Calculated properties

According to r²SCAN+rVV10, the etch step (*Si)2(*SiF)Si• + PF5(g) → (*Si)2(*SiF)SiF + PF4(g) (the dangling bond taking F from PF5) on Si(100)-(2×1), with one F on each dimer atom (1.18 nm² cell) (remark: not checked against measurements; the path was followed in a higher electronic state) has an E$_{ads}$ of the reactant prior to reaction (more negative = stronger binding) of -0.34 eV.

At the ωB97M-V//r²SCAN+rVV10 level, the reaction O-Hf(NEt2)3* + H2O → O-Hf(NEt2)2(OH)* + HNEt2 (co-reactant's ligand exchange; following O-H* + Hf(NEt2)4 → O-Hf(NEt2)3* + HNEt2; the grafted Hf is bonded to one O and one OH of the surface) on α-cristobalite SiO$_{2}$(101) with single silanols (one OH per surface Si) at 4.9 per nm² (1.63 nm² surface cell) (remark: not checked against measurements) shows an adsorption energy before reaction, E(adsorbed) − E(separated) of -0.74 eV, an overall reaction energy, from separated reactants to separated products of -0.05 eV, an E$_{rxn}$ at the most stable site found (separated products vs. separated reactants) of -0.52 eV, an E(adsorbed products) − E(separated reactants), before desorption of -0.85 eV and an E$_{des}$ of the gaseous product of 0.80 eV.

According to HSE06-D3(BJ)//r²SCAN+rVV10 with a ωB97M-V cluster correction, the etch step (*Si)SiCl3 + HCl(g) → *SiH + SiCl4(g) (HCl breaking the last Si-Si back bond; once the site has reacted with 2 Cl2) on 2×1-reconstructed Si$_{0.5}$Ge$_{0.5}$(100) surface, one Cl per dimer atom (1.22 nm² surface cell) (remark: not checked against measurements; includes the strain of a crowded layer; one random arrangement of the alloy) has an E$_{ads}$ of the reactant prior to reaction (more negative = stronger binding) of -0.20 eV.